According to HISS, the Al_Si–H_i center in quartz (silica) (P3_221) (net spin 1 μB at charge -1 and 0 μB at charge -2) (remark: one charge is never the lowest (negative U); the pair isn't bound at some charges; this method missed its lab check) has a (-/2-) CTL above the VBM of 6.66 eV and a (-/2-) CTL below the CBM of 2.31 eV. At the binary-encounter-Bethe (BEB) theory on G0W0 levels//ωB97X-D3(BJ) level, gaseous TaCl4(OCH2CF3) (name: tetrachloro(2,2,2-trifluoroethoxo)tantalum) (remark: not checked against measurements) shows a 12 eV total electron ionisation (EI) cross-section of 0.167 Å², a 15 eV total electron ionisation (EI) cross-section of 2.47 Å², a 20 eV total electron ionisation (EI) cross-section of 7.93 Å², a 30 eV total electron ionisation (EI) cross-section of 16.3 Å², a 50 eV total electron ionisation (EI) cross-section of 23.7 Å² and a 70 eV total electron ionisation (EI) cross-section of 25.7 Å². According to BEEF-vdW + harmonic transition-state theory on rescaled rev-vdW-DF2 geometries and vibrations, outward diffusion of N at the stepped Ru(10-15) surface (the most weakly bound atom of an adsorbed layer of 9.9 N atoms/nm² (10 per cell), with the others left on the surface, from its most stable site up to 2.15 Å deep to that on the surface) (remark: not checked against measurements; rough, as the saddle is mainly a motion of other atoms; the saddle leads to a state with another adatom moved) has a base-10 logarithm of the rate constant in s⁻¹ at 200 °C of -1.6, a base-10 logarithm of the rate constant in s⁻¹ at 300 °C of 1.0 and a base-10 logarithm of the rate constant in s⁻¹ at 400 °C of 2.8. According to binary-encounter-Bethe (BEB) theory on G0W0 levels//ωB97X-D3(BJ), gaseous SnH2(tBu) (name: (tert-butyl)dihydridotin) (remark: not checked against measurements) has an electron ionization (EI) cross-section peak energy of 64 eV. According to r2SCAN, an In atom (with a share of the trapped electrons; neighbours O at 2.15, 2.26, 2.28 and 2.31 Å; nearest metal Zn at 2.63 Å; 3.48 Å from the defect) at interstitial H (charge -1; as a hydroxyl; nearest metals Zn at 2.5 Å, Zn at 2.5 Å, In at 2.6 Å, In at 2.9 Å and In at 3.1 Å) in amorphous indium-zinc oxide (1:1 In:Zn) (remark: such values missed their lab check, which had only other elements; a learned potential made the glass; it may ionize in a larger cell; metals trap two of the electrons, and in HSE06 such forms are almost never as stable as charge +1; includes a lasting rearrangement of the glass) has a nuclear quadrupole interaction constant C_Q(¹¹⁵In) of -231 MHz and a quadrupolar asymmetry of 0.24. At the HSE06 level, Sc on B's site in cubic BAs (F-43m) (in its lowest form at each charge) (remark: a charge isn't stable at this strain; not checked against measurements) shows a formation energy relative to the unstrained crystal at -2% biaxial strain in the (001) plane, most stable orientation, defect charge +1, Fermi energy at the valence band edge of 647 meV and a formation energy relative to the unstrained crystal at +2% biaxial strain in the (001) plane, most stable orientation, defect charge +1, Fermi energy at the valence band edge of -374 meV. According to r2SCAN, an O atom (bonded to 2 In, 1 Ga and 1 Zn at 1.82 to 2.19 Å) in amorphous multicomponent oxide with In, Ga and Zn cations in a mole ratio of 5:1:6 (defect-free, quenched sample 7) (remark: such values missed their lab check; a learned potential made the glass; the sign means little, as η is near 1) has a C_Q(¹⁷O) of -2.10 MHz and a quadrupolar asymmetry of 0.91. At the rev-vdW-DF2 level, F at a subsurface interstitial site of Cu(100) (the most weakly bound atom of an adsorbed layer of 10.2 F atoms/nm² (6 per cell), with the others left on the surface, most stable site 2.15 to 4.3 Å deep) (remark: a host atom moved far off its site; metastable, as a structure with a displaced host atom lies lower) shows a z(F) − z(top atoms of clean surface) of -2.50 Å, a F–Cu nearest-neighbour distance of 1.98 Å, a r(F···F) to the closest other F in the layer of 4.46 Å and a Bader effective charge of F of -0.75 e. At the r2SCAN level, Al on Sc's site next to F on O's site in cubic Sc2O3 (Ia-3) (charge 0, C1 symmetry, atom: the defect's F, with 1 Al, 3 Sc and 2 O as neighbours) shows a maximum eigenvalue of the atom's 3×3 on-site Hessian block (all other atoms frozen) of 10.6 eV/Å², an intermediate principal value of the onsite force-constant tensor Φ_ii (all other atoms clamped) of 5.98 eV/Å² and a smallest eigenvalue of the on-site force-constant matrix with all other atoms held fixed of 4.21 eV/Å². At the transition-state theory on r2SCAN+rVV10 level, the etch step (*Ge)2(*GeH)Si(OH) + H2O(g) + H2O(g) → (*Ge)2Si(OH)2 + *GeH2 + H2O(g) (H2O breaking the Si-Ge dimer bond, with a second H2O as the proton's relay) on Si0.5Ge0.5(100), with OH on each dimer's Si and H on its Ge, on alternate sides of the row (at the Si that starts bonded to O at 1.66, Ge at 2.39, Ge at 2.39 and Ge at 2.46 Å, whose 2.46 Å bond breaks, 1.22 nm² cell) (remark: this method missed its lab check on barriers; a higher saddle may lie on the way; one random arrangement of the alloy) shows a log10 of the forward rate constant (s⁻¹) at 25 °C, starting from the adsorbed reactant of -5.8, a log10 of the forward rate constant (s⁻¹) at 250 °C, starting from the adsorbed reactant of 1.2 and a log10 of the forward rate constant (s⁻¹) at 600 °C, starting from the adsorbed reactant of 4.9. According to HISS, near-interface Si_Ga in an a-SiO2/a-InGaZnO4 stack (6.2 Å into the amorphous InGaZnO4 from interface 2, at a site bonded to 5 O, Fermi level at the VBM of amorphous InGaZnO4, against Si and α-Ga) (remark: one site in one model; not converged with the cell's size; a hybrid's energy for a metal is a doubtful reference; not checked against measurements) has an E_f (q = +1) of -5.51 eV. According to DD-r2SCAN, Zn on Ga's site next to a vacancy of N in wurtzite GaN (P63mc) (net spin 0 μB at charge +2 and 1 μB at charge +1) (remark: one charge is never the lowest (negative U); such values missed their lab check) has a lattice relaxation energy in charge state +2, starting from the relaxed structure of charge state +1 of 0.90 eV, a S (q = +2, from the q = +1 geometry) of 39, a ħω_eff, charge state q = +2, along the +2/+1 configuration coordinate of 20 meV, a lattice relaxation energy in charge state +1, starting from the relaxed structure of charge state +2 of 0.98 eV, a S (q = +1, from the q = +2 geometry) of 39 and a ħω_eff, charge state q = +1, along the +2/+1 configuration coordinate of 22 meV. At the r2SCAN level, a Ga dangling bond (backed by three N) with added NH2 near the interface of Al2SiO5 on GaN(0001) (0.8 Å into the GaN from interface 1, the Ga face, (0001), of GaN against Al2SiO5) (remark: one site in one model; a metastable level in HSE06; a lower structure may be missing; the passivant also bonds to other atoms; its depth differs with its charge; the same calculation in HSE06 missed its lab check) shows an ε(+2/+1) − E_VBM, GaN of 0.39 eV. According to RPBE on rescaled r2SCAN geometries, rhenium (P6_3/mmc) (remark: not checked against measurements) has an area-normalised bulk conductance in the ballistic limit ([1-210] direction, 300 K) of 1.10 ×10¹⁵ S/m². At the RPBE//r2SCAN+rVV10 level, the reaction N-SiHCl2* + NH2 → N-SiHCl(NH2)* + Cl (ligand's substitution by a radical; following N-H* + SiHCl3 → N-SiHCl2* + HCl; the grafted Si is bonded to one NH of the surface) on β-Si3N4(0001) bearing 6.0 NH2 groups and 6.0 NH groups per nm² (1.50 nm² cell) (remark: not checked against measurements; a barrierless path may exist; a higher saddle may lie on the way; a lower path may exist) shows a TS energy vs. separated reactants of 0.39 eV, a reverse activation barrier measured from the adsorbed final state of 1.16 eV and an overall barrier height, largest energy difference between any state and a later, higher one, counting desorption of 0.99 eV. According to RPBE//rev-vdW-DF2, decomposition of surface-bound Ni(PF3) to Ni* and PF3* on Al-terminated Ni2Al3 (10-11) (remark: the barrier may be too low, as DFT didn't follow the whole path; an earlier saddle may be higher) has a forward barrier E_a,fwd, referenced to the adsorbed reactant of 0.95 eV. According to HSE06, Ta on Hf's site next to Y on Hf's site in HfZrO4 (Pc) (an ordered alloy, in its lowest form at each charge) (remark: the supercell may bias an open shell's anisotropy; not checked against measurements) has a lowest diagonal component of the elastic dipole tensor in its principal axes, for charge state -1 and a Fermi level at the valence band edge (positive if it swells the crystal) of 3.8 eV, an intermediate principal component of the defect elastic dipole in charge state -1, Fermi energy at the valence-band maximum, positive for a defect that expands the host of 6.9 eV and a highest principal component of the elastic dipole tensor, P_max (charge state -1, Fermi level at the valence band maximum, positive for expansion of the host) of 10.4 eV. At the PBEsol on HSE06 geometries level, the N_O–N_O center in ferroelectric orthorhombic hafnia (charge +3, spin 1/2, on the O site with 3 Hf at a mean 2.10 Å and the O site with 4 Hf at a mean 2.18 Å, about C1 symmetry, nucleus: O with 3 Hf at 2.02 to 2.10 Å, 2.87 Å from the atom with the most spin) (remark: the electron may be partly the host's own; the sign means little, as η is near 1) shows a nuclear quadrupole coupling constant of ¹⁷O of 0.93 MHz. According to B3LYP-D4/C-PCM with no outer waters, the uncharged aqueous species [VO(C3H2O4)(H2O)3] (distorted octahedral, doublet, ligand bound by 2 carboxyl O; ligand, in any protonation state: malonate) has a min. V–O bond length (ligand carboxyl O) of 1.946 Å, a longest V–O coordination bond length to a carboxyl donor atom of 1.951 Å, a length of the terminal V–oxo bond of 1.589 Å, a shortest bond distance between vanadium and an aqua ligand of 2.093 Å and a maximum V–O(water) bond length of 2.330 Å. At the HISS level, a Fe_Zr center in baddeleyite (zirconium dioxide) (net spin 6 μB at charge +2 and 5 μB at charge +1) (remark: such values missed their lab check) shows a spectral width of the emission at T = 0 K (e⁻ capture, initial q = +2) of 0.60 eV. According to LAK with a full core hole on r2SCAN geometries, an O atom (neighbours Ga at 1.88 Å (which has 4 O), Zn at 1.96 Å (4 O), In at 2.09 Å (4 O)) in amorphous multicomponent oxide with In, Ga and Zn cations in a mole ratio of 2:1:1 (defect-free, quenched sample 5, 1 eV broadening, energy scale calibrated to ZnO's measured peak) (remark: not checked against measurements; a learned potential made the glass) has an oxygen K-edge photoabsorption cross section at peak 1 of 2 of 0.88 Mb and an O K-edge absorption cross section at the 2nd of 2 peaks of 0.96 Mb. According to r2SCAN+rVV10, RuO4 on the bare GaAs(110) surface (coverage 0.74 per nm², intact) (remark: partly dissociated, with a bond stretched by over 18%; a bond of the surface opens) has a slab deformation energy of 2.35 eV, a deformation energy of the adsorbate of 5.06 eV, an interaction energy between the distorted adsorbate and distorted surface of -10.05 eV, a change in nonlocal dispersion energy on adsorption of -0.40 eV, a ΔE_ZPE on adsorption of 0.01 eV and a maximum adsorbate vibrational wavenumber (harmonic approximation) of 995 cm⁻¹. At the r2SCAN level, Cd diffusing by the vacancy mechanism in niobium nitride (P-6m2) (on Nb's site, paired with a vacancy of Nb) (remark: not checked against measurements; activation energies built on it missed their lab check) shows an activation energy for migration within the (001) plane of 3.18 eV, an upper bound on the 3D migration barrier of 3.75 eV and a highest saddle-point energy for solute jumps, relative to the most stable solute–vacancy pair of 1.31 eV. At the r2SCAN+rVV10 level, Ru3 supported on Si(100)-2×1 saturated with OH and H (one of each per dimer, all OH on the same side of the row) (lowest form found, including any reaction with the surface) (remark: this method missed its lab check; may include a change of the surface itself; an atom lies within the surface; the lowest form lies wholly beneath the top layer; it reacts with the surface, and a lower structure may well be missing) shows an island binding energy per atom with respect to well-separated adatoms (> 0 if bound) of 0.34 eV, an energy per atom relative to the bulk metal of 0.57 eV and an E_bind per atom, free-atom reference (positive = stable) of 6.10 eV. At the LAK + Landauer transport level, Ti_Al at the Σ5(210)[001] STGB in NiAl (CsCl structure) (1.36 solute atoms per nm²) (remark: the same calculation in r2SCAN missed its lab check on pure metals' clean boundaries; may not be converged) shows a segregation-induced change in GB specific resistance of 0.102 fΩ m², an area-specific resistance of 0.954 fΩ m², an average reflection probability R of 49.2 % and an area-normalized Landauer conductance of 0.5155 ×10¹⁵ S/m². According to harmonic transition-state theory on rev-vdW-DF2, BH3(a) → BH2(a) + H(a) on the Rh(211) surface with a preadsorbed boron density of 10.3 atoms/nm² (1.07 nm² cell) (remark: this method missed its lab check on clean surfaces' barriers) has a log10(k_1/s⁻¹), forward step, T = 200 °C of 10.4, a log10(k_1/s⁻¹), forward step, T = 300 °C of 11.0, a log10(k_1/s⁻¹), forward step, T = 400 °C of 11.4, a log10 k_b (s⁻¹ per site, unit coverages) at 300 °C of 6.9 and a base-10 logarithm of the reactive sticking coefficient at 300 °C of 0.0. At the PBEsol level, substitutional Ni on Al sites at the (112)[1-10] symmetric tilt grain boundary of θ-phase CuAl2 (one solute atom per 0.83 nm²) (remark: not checked against measurements) shows a segregation energy at the most stable site, relative to a substitutional site in bulk CuAl2 (negative = favorable segregation) of -1.00 eV. According to rev-vdW-DF2, gaseous Mn(C13H19)(CO)2 (C13H19 has SMILES C=CCCc1c(C)c(C)c(C)[c-]1C) (from the crystal with space group P21/c, 4 formula units per primitive cell, hypothetical packing copied from the Re analogue) has a dipole moment of 4.64 D and an average Mn–C bond length of 2.056 Å. According to r2SCAN+rVV10 with HSE06 band edges, a Pt_i center in GaAlSb2 (P-4m2) (an ordered alloy, with the pure elements as reservoirs) (remark: a lower state may be missing; not checked against measurements) has a formation energy with the Fermi level at midgap of 0.76 eV and an equilibrium charge state for a mid-gap Fermi level of 0.00 e. According to r2SCAN-D4//ωB97X-D3(BJ), the gas-phase protonolysis SnCl2 + CH3CH(CH3)OH → Sn(CH3CH(CH3)O)Cl + HCl has an enthalpy of reaction at 298 K of 46.7 kJ/mol. At the LAK on r2SCAN+rVV10 geometries level, Zr-doped 2H-WSe2 (P63/mmc) with 4.17% of W sites substituted (6.7×10²⁰ cm⁻³) (bulk layered crystal, periodic array of neutral dopants, at the undoped r2SCAN+rVV10 lattice, no spin-orbit coupling) (remark: not checked against measurements; the sampled k-points may miss some valleys) shows a depth of the Fermi level below the VBM (pristine host, same hole density, compensating jellium) of 0.406 eV. At the PBEsol ΔSCF on r2SCAN+rVV10 geometries level, a Si atom (bonded to H and 3 N) of intact adsorbed SiH(NMe2)3 on bare Ge(100) slab with p(2×2) dimer buckling (coverage 0.78 per nm²) (remark: its lab check passed, but had no case like this) shows a Si 2p3/2 binding energy (referenced to the vacuum level of the adsorbate-free surface, calibrated to one measured line) of 107.21 eV.